Relaxed structures from a DFT study of interstitial Na at the perfect screw dislocation in CdTe (F-43m)

They can include metastable forms and reference structures, such as a clean host or a free molecule. Learned potentials proposed many of the starting structures, and made any amorphous part.

The defect in the dipole's cell (Cd288NaTe288, charge +1), relaxed in r2SCAN:
577
Lattice="24.4714 -22.6404 2.3182 23.7863 22.6404 -2.3204 0 0 18.5481" pbc="T T T"
Te 14.294 10.775 -1.082
Cd 33.034 11.877 -0.868
Cd 30.33 8.113 -0.79
Cd 16.998 11.611 -0.807
Te 17.054 14.418 -0.805
Te 27.672 7.123 -0.661
Te 30.353 10.941 -0.703
Cd 22.303 7.974 -0.645
Te 22.32 10.81 -0.624
Cd 24.981 11.795 -0.599
Cd 19.648 15.496 -0.483
Cd 27.64 15.612 -0.491
Te 24.98 14.628 -0.432
Te 19.691 18.327 -0.209
Te 27.585 18.439 -0.196
Cd 22.314 19.339 -0.139
Te 2.279 -0.455 0.27
Cd 4.933 0.525 0.31
Cd 45.105 0.397 0.402
Cd 14.446 -3.309 0.485
Te 10.287 -0.433 0.527
Te 42.46 -0.628 0.569
Te 4.896 3.351 0.57
Cd 39.744 4.194 0.844
Cd 7.562 4.299 0.762
Te 7.57 7.135 0.813
Te 36.404 -4.177 0.961
Cd 37.123 0.368 0.964
Te 39.734 7.033 1.02
Cd 36.159 -6.975 1.139
Te 37.069 3.231 1.105
Cd 10.257 8.023 1.085
Cd 12.959 11.744 1.207
Te 12.94 3.241 1.297
Cd 34.376 8.08 1.293
Cd 11.924 -6.95 1.433
Cd 12.911 0.406 1.404
Te 15.621 6.989 1.373
Te 34.372 10.913 1.427
Cd 15.628 4.152 1.539
Cd 31.653 4.37 1.519
Te 31.682 7.19 1.515
Te 9.251 -7.928 1.64
Te 34.352 -0.287 1.57
Cd 18.301 7.914 1.577
Te 18.319 10.747 1.555
Cd 28.996 11.858 1.628
Te 11.93 -4.117 1.744
Te 20.986 3.235 1.724
Te 29.007 3.367 1.721
Te 23.656 7.058 1.677
Cd 26.317 8.042 1.66
Te 26.334 10.875 1.711
Cd 20.979 11.733 1.697
Cd 34.085 -3.06 1.793
Te 18.334 -0.58 1.841
Cd 23.642 4.226 1.772
Te 20.973 14.567 1.845
Te 28.998 14.689 1.808
Cd 20.988 0.406 1.948
Cd 28.985 0.546 1.91
Cd 23.63 15.553 1.898
Cd 6.457 -3.219 2.005
Te 26.355 -0.469 2.007
Te 23.573 18.381 2.204
Cd 26.23 19.372 2.15
Te 23.838 -4.283 2.443
Cd 26.475 -3.28 2.413
Te 31.704 -4.241 2.469
Cd 18.505 -3.361 2.505
Te 6.275 -0.431 2.612
Cd 0.921 0.485 2.608
Te 46.522 -0.504 2.679
Te 29.349 -7.989 2.845
Cd 23.952 -7.106 2.773
Te 15.857 -4.304 2.811
Cd 23.988 -18.425 2.866
Te 21.29 -8.071 2.859
Cd 32.038 -7.086 2.938
Cd 41.083 0.332 2.916
Cd 8.921 0.542 2.851
Te 21.322 -19.403 2.951
Te 23.996 -15.587 2.987
Cd 26.665 -14.623 2.988
Te 26.678 -11.783 2.955
Cd 21.302 -10.905 2.995
Cd 29.349 -10.833 3.031
Cd 43.739 4.169 2.957
Cd 18.629 -14.682 3.121
Cd 15.926 -7.121 3.123
Te 41.068 3.193 3.135
Te 8.914 3.365 3.092
Te 18.63 -11.846 3.172
Te 34.736 -11.772 3.247
Cd 37.8 -3.308 3.239
Te 37.477 -8.061 3.449
Te 38.348 -0.507 3.356
Cd 35.747 4.249 3.437
Te 11.596 7.054 3.43
Cd 38.401 8.018 3.36
Cd 13.265 -10.798 3.538
Cd 11.592 4.211 3.581
Te 35.721 7.089 3.574
Te 14.281 10.788 3.562
Te 13.258 -7.961 3.708
Cd 40.182 -7.194 3.744
Cd 14.285 7.947 3.671
Te 40.296 -4.408 3.822
Te 14.291 -0.663 3.846
Te 33.03 3.443 3.809
Cd 30.329 8.113 3.844
Cd 33.034 11.876 3.765
Cd 32.96 0.638 3.891
Te 16.958 3.184 3.882
Te 19.646 6.983 3.903
Te 30.352 10.941 3.932
Cd 16.96 11.673 3.852
Te 16.948 14.538 3.915
Cd 7.887 -7.006 3.983
Cd 19.626 4.147 4.028
Cd 27.65 4.295 4.037
Te 27.671 7.124 3.974
Cd 22.306 7.973 3.994
Te 22.324 10.809 4.014
Cd 24.986 11.791 4.037
Cd 16.939 0.34 4.116
Te 24.998 3.302 4.097
Cd 27.643 15.609 4.144
Cd 10.462 -3.169 4.19
Te 30.355 -0.405 4.235
Te 24.982 14.624 4.201
Cd 19.633 15.498 4.163
Te 7.818 -4.17 4.285
Te 22.355 -0.525 4.291
Cd 24.999 0.476 4.308
Cd 42.831 -3.265 4.375
Te 27.586 18.435 4.439
Te 19.548 18.356 4.495
Cd 22.244 19.347 4.535
Cd 22.491 -3.332 4.741
Te 19.849 -4.318 4.838
Te 27.811 -4.243 4.758
Cd 30.413 -3.188 4.775
Te 2.268 -0.459 4.908
Cd 4.926 0.518 4.948
Cd 45.148 0.437 5.021
Te 25.311 -8.032 5.103
Cd 27.975 -7.069 5.139
Cd 14.446 -3.309 5.123
Te 25.356 -19.328 5.173
Cd 28.023 -18.359 5.21
Cd 19.941 -7.137 5.174
Te 42.479 -0.552 5.201
Te 10.287 -0.433 5.164
Te 4.891 3.344 5.208
Te 28.029 -15.523 5.309
Cd 22.64 -14.67 5.309
Te 22.652 -11.831 5.311
Cd 25.32 -10.87 5.266
Te 33.47 -7.925 5.309
Te 19.969 -15.631 5.426
Cd 30.701 -14.567 5.438
Te 30.727 -11.723 5.364
Te 17.276 -8.071 5.432
Cd 7.557 4.289 5.4
Cd 17.285 -10.903 5.501
Cd 33.413 -10.786 5.535
Cd 39.764 4.209 5.477
Te 7.562 7.125 5.451
Cd 37.073 0.527 5.695
Te 39.741 7.046 5.656
Cd 10.25 8.006 5.724
Te 14.601 -11.785 5.828
Cd 36.19 -7.1 5.756
Te 36.564 -4.251 5.763
Te 37.058 3.348 5.776
Te 12.939 3.243 5.934
Cd 34.38 8.069 5.907
Cd 12.941 11.694 5.876
Cd 12.911 0.408 6.041
Te 15.622 6.991 6.011
Cd 11.924 -6.951 6.069
Cd 31.66 4.361 6.134
Te 31.687 7.182 6.142
Te 34.373 10.904 6.055
Te 34.345 -0.257 6.214
Cd 15.628 4.152 6.175
Cd 18.298 7.927 6.2
Te 18.315 10.765 6.174
Te 9.251 -7.929 6.274
Te 23.659 7.055 6.314
Cd 26.319 8.04 6.297
Te 26.336 10.873 6.348
Cd 20.98 11.743 6.328
Cd 28.998 11.855 6.265
Te 11.929 -4.118 6.38
Cd 34.207 -3.015 6.444
Te 20.988 3.232 6.359
Te 29.01 3.369 6.352
Cd 23.644 4.223 6.409
Te 28.999 14.686 6.443
Te 18.335 -0.581 6.478
Cd 28.989 0.549 6.536
Te 20.971 14.578 6.477
Cd 23.635 15.552 6.528
Na 40.947 -4.969 6.592
Cd 6.458 -3.22 6.64
Te 26.358 -0.466 6.64
Cd 20.989 0.403 6.586
Te 23.564 18.379 6.829
Cd 26.222 19.37 6.776
Cd 26.458 -3.277 7.044
Te 23.828 -4.285 7.078
Te 31.813 -4.219 7.096
Cd 18.508 -3.362 7.144
Te 6.272 -0.434 7.249
Cd 0.913 0.475 7.248
Te 46.501 -0.499 7.32
Cd 23.952 -7.107 7.408
Te 15.859 -4.305 7.447
Cd 23.999 -18.412 7.501
Te 21.291 -8.07 7.496
Te 29.358 -7.977 7.477
Cd 8.919 0.538 7.488
Te 21.326 -19.375 7.58
Te 24 -15.577 7.623
Cd 26.67 -14.615 7.624
Te 26.683 -11.775 7.59
Cd 21.304 -10.903 7.631
Cd 32.045 -7.079 7.576
Cd 41.101 0.363 7.597
Cd 29.355 -10.825 7.666
Te 8.911 3.361 7.73
Cd 18.636 -14.675 7.757
Te 18.632 -11.841 7.809
Cd 15.927 -7.122 7.759
Te 41.077 3.212 7.777
Te 34.718 -11.787 7.889
Cd 37.982 -3.286 8.044
Te 38.364 -0.481 8.002
Cd 38.408 8.028 7.998
Te 37.43 -8.104 8.134
Cd 35.716 4.314 8.111
Te 11.591 7.046 8.07
Cd 13.264 -10.8 8.173
Cd 11.589 4.203 8.221
Te 35.713 7.14 8.222
Te 14.295 10.765 8.211
Te 13.258 -7.963 8.343
Cd 14.282 7.927 8.316
Te 33.016 3.456 8.446
Cd 33.038 11.87 8.396
Te 14.29 -0.663 8.482
Cd 32.937 0.653 8.547
Te 16.957 3.185 8.518
Te 19.643 6.986 8.526
Cd 30.337 8.106 8.475
Cd 16.988 11.621 8.52
Cd 7.888 -7.008 8.618
Te 27.676 7.121 8.609
Cd 22.303 7.973 8.626
Te 22.323 10.809 8.643
Te 30.357 10.935 8.565
Te 17.023 14.446 8.635
Cd 40.101 -7.306 8.674
Te 25.002 3.3 8.734
Cd 19.624 4.15 8.657
Cd 27.655 4.292 8.673
Cd 24.985 11.794 8.672
Cd 10.458 -3.172 8.826
Cd 16.937 0.34 8.751
Te 24.983 14.627 8.833
Cd 19.655 15.493 8.825
Cd 27.644 15.61 8.778
Te 7.815 -4.173 8.921
Te 22.361 -0.527 8.927
Te 30.343 -0.411 8.868
Cd 25.005 0.475 8.945
Te 27.578 18.437 9.069
Cd 42.673 -3.384 9.238
Te 19.613 18.317 9.171
Cd 22.253 19.327 9.185
Te 40.092 -4.536 9.398
Te 27.81 -4.247 9.377
Cd 22.497 -3.332 9.384
Cd 30.412 -3.2 9.372
Te 19.853 -4.316 9.476
Te 2.267 -0.462 9.545
Cd 4.925 0.517 9.585
Te 25.312 -8.031 9.739
Cd 45.132 0.413 9.682
Te 25.347 -19.337 9.81
Cd 28.014 -18.368 9.848
Cd 19.944 -7.135 9.811
Cd 27.977 -7.072 9.775
Cd 14.447 -3.31 9.758
Te 10.284 -0.437 9.802
Te 4.891 3.344 9.844
Cd 19.969 -18.466 9.922
Te 28.021 -15.531 9.946
Cd 22.644 -14.667 9.948
Te 22.653 -11.829 9.948
Cd 25.321 -10.868 9.903
Te 42.469 -0.592 9.855
Te 30.711 -11.734 10.004
Te 33.424 -7.951 9.955
Cd 7.558 4.293 10.037
Te 19.972 -15.626 10.064
Cd 30.693 -14.577 10.077
Cd 17.287 -10.897 10.138
Te 17.277 -8.066 10.07
Cd 39.766 4.219 10.127
Te 7.567 7.129 10.088
Cd 33.397 -10.811 10.185
Te 36.31 -4.248 10.285
Cd 37.081 0.556 10.35
Te 39.743 7.055 10.294
Cd 36.12 -7.112 10.428
Te 37.053 3.371 10.413
Cd 10.254 8.018 10.363
Te 14.603 -11.776 10.465
Cd 12.961 11.732 10.506
Te 12.937 3.236 10.572
Cd 34.371 8.09 10.565
Cd 11.925 -6.953 10.704
Cd 12.908 0.402 10.679
Te 15.621 6.979 10.655
Te 34.37 10.921 10.7
Cd 15.625 4.142 10.816
Cd 31.655 4.365 10.782
Te 31.683 7.186 10.784
Cd 18.307 7.885 10.849
Te 18.337 10.713 10.834
Te 9.253 -7.933 10.907
Te 34.333 -0.202 10.87
Te 23.659 7.055 10.946
Cd 26.32 8.04 10.93
Cd 29.002 11.854 10.897
Te 11.93 -4.119 11.013
Te 20.988 3.231 10.988
Te 29.01 3.364 10.992
Cd 23.643 4.223 11.042
Te 26.339 10.872 10.979
Cd 20.988 11.723 10.971
Cd 34.036 -2.935 11.074
Te 18.334 -0.581 11.112
Te 20.999 14.553 11.124
Te 29.004 14.685 11.075
Cd 20.989 0.402 11.217
Cd 28.993 0.544 11.182
Cd 23.648 15.555 11.17
Cd 6.452 -3.221 11.274
Te 26.362 -0.469 11.279
Cd 26.232 19.373 11.419
Te 23.582 18.378 11.482
Te 23.846 -4.28 11.716
Te 31.723 -4.24 11.74
Cd 26.485 -3.28 11.684
Cd 18.505 -3.362 11.779
Te 6.269 -0.434 11.886
Cd 0.917 0.477 11.888
Cd 23.957 -7.103 12.047
Te 46.514 -0.508 11.963
Cd 23.991 -18.422 12.142
Te 21.295 -8.067 12.133
Te 29.341 -7.984 12.12
Te 15.857 -4.304 12.084
Cd 8.916 0.539 12.125
Te 21.32 -19.394 12.224
Te 26.675 -11.781 12.229
Cd 32.032 -7.096 12.237
Cd 41.081 0.338 12.231
Te 23.995 -15.586 12.261
Cd 26.665 -14.622 12.262
Cd 21.308 -10.899 12.269
Cd 29.345 -10.83 12.308
Cd 18.64 -14.67 12.397
Te 18.635 -11.836 12.446
Cd 15.927 -7.12 12.397
Cd 37.861 -3.309 12.446
Te 41.072 3.199 12.414
Te 8.911 3.362 12.366
Te 34.735 -11.775 12.529
Te 38.347 -0.5 12.619
Cd 38.408 8.031 12.638
Te 37.458 -8.066 12.749
Te 11.594 7.049 12.706
Cd 13.265 -10.795 12.812
Cd 35.72 4.311 12.767
Te 14.29 10.782 12.847
Cd 11.589 4.207 12.857
Te 35.715 7.14 12.865
Te 13.258 -7.958 12.982
Cd 14.282 7.945 12.95
Cd 33.033 11.878 13.043
Te 14.29 -0.666 13.12
Te 33.015 3.47 13.095
Cd 30.331 8.112 13.115
Cd 16.977 11.667 13.125
Cd 40.125 -7.134 13.2
Cd 32.938 0.669 13.231
Te 16.959 3.177 13.157
Te 19.657 6.959 13.171
Te 27.671 7.124 13.247
Te 30.352 10.94 13.206
Te 17.009 14.488 13.169
Cd 7.893 -7.01 13.251
Cd 19.631 4.127 13.299
Cd 27.651 4.295 13.309
Cd 22.31 7.965 13.266
Te 22.335 10.799 13.286
Cd 24.993 11.789 13.308
Cd 16.938 0.334 13.389
Te 24.998 3.302 13.369
Cd 19.642 15.506 13.435
Cd 27.657 15.608 13.415
Te 7.824 -4.173 13.548
Cd 10.466 -3.17 13.458
Te 30.347 -0.41 13.516
Te 25.001 14.62 13.469
Te 22.356 -0.523 13.563
Cd 25.001 0.476 13.579
Te 40.132 -4.353 13.728
Te 27.609 18.436 13.697
Cd 42.761 -3.313 13.809
Te 19.578 18.321 13.791
Cd 22.217 19.322 13.817
Te 27.818 -4.241 14.032
Cd 22.494 -3.33 14.012
Te 19.851 -4.315 14.111
Cd 30.426 -3.195 14.057
Te 2.269 -0.46 14.186
Cd 4.925 0.519 14.224
Cd 45.145 0.429 14.315
Te 25.351 -19.335 14.448
Te 25.312 -8.03 14.378
Cd 19.944 -7.134 14.448
Cd 27.975 -7.066 14.422
Cd 14.446 -3.311 14.398
Te 10.286 -0.436 14.437
Cd 28.018 -18.366 14.485
Cd 25.321 -10.867 14.543
Te 42.482 -0.552 14.496
Te 4.891 3.346 14.482
Cd 19.959 -18.47 14.562
Te 28.023 -15.529 14.583
Cd 22.643 -14.669 14.586
Te 22.654 -11.83 14.586
Te 30.714 -11.732 14.64
Te 33.434 -7.948 14.597
Te 19.972 -15.629 14.701
Cd 30.695 -14.575 14.713
Te 17.278 -8.065 14.707
Cd 7.557 4.293 14.674
Te 7.567 7.129 14.724
Cd 17.289 -10.896 14.776
Cd 33.399 -10.804 14.82
Cd 39.772 4.217 14.764
Te 36.35 -4.261 14.855
Te 39.745 7.053 14.931
Cd 37.131 0.538 15.016
Cd 10.254 8.018 14.998
Te 14.604 -11.773 15.103
Cd 36.141 -7.101 15.057
Te 37.067 3.356 15.055
Cd 12.95 11.767 15.136
Te 12.938 3.239 15.208
Cd 34.374 8.084 15.209
Cd 11.923 -6.951 15.344
Cd 12.909 0.405 15.315
Te 15.622 6.982 15.285
Te 34.371 10.918 15.34
Cd 15.627 4.146 15.45
Cd 31.65 4.375 15.429
Te 31.68 7.195 15.424
Te 18.341 10.715 15.428
Te 9.249 -7.927 15.55
Te 34.364 -0.19 15.526
Cd 18.308 7.889 15.47
Cd 28.998 11.857 15.54
Te 20.989 3.23 15.639
Te 29.005 3.37 15.629
Te 23.659 7.053 15.592
Cd 26.319 8.041 15.572
Te 26.336 10.874 15.626
Cd 20.985 11.737 15.598
Te 11.928 -4.117 15.654
Cd 23.645 4.222 15.683
Te 21 14.565 15.738
Te 29 14.688 15.722
Cd 34.168 -2.928 15.812
Te 18.336 -0.582 15.752
Cd 28.983 0.55 15.818
Cd 23.652 15.551 15.796
Cd 6.477 -3.217 15.905
Te 26.353 -0.465 15.915
Cd 20.99 0.402 15.861
Cd 26.269 19.381 16.038
Te 23.626 18.38 16.076
Cd 38.789 -3.547 16.205
Cd 26.459 -3.277 16.317
Te 23.828 -4.283 16.351
Te 31.798 -4.212 16.394
Cd 18.508 -3.362 16.417
Te 6.277 -0.432 16.522
Cd 0.908 0.473 16.527
Te 46.507 -0.511 16.603
Cd 23.953 -7.105 16.684
Te 15.859 -4.304 16.722
Cd 24 -18.412 16.778
Te 21.291 -8.068 16.77
Te 29.358 -7.972 16.757
Cd 8.922 0.542 16.761
Te 21.331 -19.379 16.859
Te 24.001 -15.577 16.898
Cd 26.671 -14.614 16.9
Te 26.684 -11.774 16.866
Cd 21.307 -10.901 16.906
Cd 29.355 -10.819 16.945
Cd 32.05 -7.075 16.881
Cd 41.053 0.362 16.883
Cd 18.641 -14.672 17.034
Cd 15.927 -7.12 17.034
Te 8.913 3.364 17.003
Te 18.634 -11.838 17.083
Te 41.085 3.213 17.054
Te 34.734 -11.778 17.162
Te 38.426 -0.7 17.155
Te 11.593 7.049 17.342
Cd 38.407 8.024 17.275
Te 37.458 -8.048 17.395
Cd 35.729 4.292 17.408
Cd 13.265 -10.796 17.451
Cd 11.591 4.207 17.493
Te 35.717 7.122 17.503
Te 13.258 -7.959 17.619
Cd 14.28 7.942 17.581
Te 33.014 3.471 17.733
Cd 40.177 -7.129 17.763
Te 14.291 -0.663 17.757
Te 16.959 3.184 17.794
Te 19.643 6.985 17.815
Cd 7.888 -7.005 17.895
Cd 32.935 0.67 17.863
Cd 19.626 4.15 17.939
Cd 16.938 0.339 18.026
Te 25 3.301 18.011
Cd 27.652 4.294 17.951
Cd 10.461 -3.169 18.102
Te 30.337 -0.402 18.148
Te 7.818 -4.169 18.197
Te 22.358 -0.526 18.205
Cd 25.001 0.475 18.221
Cd 42.598 -3.459 18.436
Te 40.011 -4.459 18.475
Te 27.797 -4.247 18.655
Cd 22.495 -3.332 18.657
Cd 30.396 -3.192 18.657
Te 19.851 -4.316 18.75
Te 25.311 -8.031 19.014
Te 25.35 -19.336 19.086
Cd 28.016 -18.364 19.122
Cd 19.942 -7.136 19.086
Cd 27.977 -7.071 19.055
Cd 19.973 -18.466 19.201
Te 28.026 -15.527 19.22
Cd 22.645 -14.666 19.223
Te 22.654 -11.828 19.223
Cd 25.321 -10.868 19.178
Te 33.466 -7.933 19.229
Te 19.974 -15.626 19.339
Cd 30.698 -14.569 19.348
Te 30.722 -11.726 19.276
Te 17.276 -8.068 19.344
Cd 17.287 -10.9 19.413
Cd 33.408 -10.788 19.447
Te 14.603 -11.78 19.74
